Simulation summary

AlTi$_{4}$SiC$_{2}$ (P-6m2, hexagonal) / DFT (PBEsol) / bulk modulus 159 GPa